Computed values

We ran PBEsol on Hf occupying one Mo lattice site in an a-Al₂O₃ stack with Mo(110) top and bottom electrodes and excess O at an areal density of 6.2 nm⁻² (at interface 1 in the electrode's terminating plane, bound to 6 Mo + 3 O, defect density 8.9×10¹³ per cm²) (remark: one site in one model; only its sign was checked against measurements) and found that its shift of the electron barrier (positive if the effective work function rises) is -0.03 eV.
We ran optB88-vdW on rev-vdW-DF2 geometries on an ordered monolayer of the carboxylic acid C13H23F3O2 (R-COOH → RCOO* + ½ H2, R = 12,12,12-trifluorododecyl) on clean NiAl(110) surface (packing density 4.33 molecules/nm², 1 per supercell) (remark: not checked against measurements; noisy by about 0.05 eV) and found that its work function of the uncoated surface is 4.92 eV.
We ran PBEsol on HSE06 geometries on Zn on Ga's site next to a vacancy of Ga in wurtzite GaN in P63mc (charge -1, spin 3/2, about C1 symmetry, nucleus: Ga with 4 N at 1.93 to 1.95 Å, 5.16 Å from the atom with the most spin) and found that its net spin on the atom (in its Voronoi cell) is 0.000 electrons.
When the reaction Ru(EtCp)2 → Ru(EtCp)* + EtCp* (dissociative adsorption) on bare Ir(111) (1.02 nm² cell) is calculated with r²SCAN+rVV10 (remark: not checked against measurements), the reaction energy (from the separated reactants to the product) is -3.36 eV and the reaction energy (from the separated reactants to the product, at the best site found) is -3.51 eV.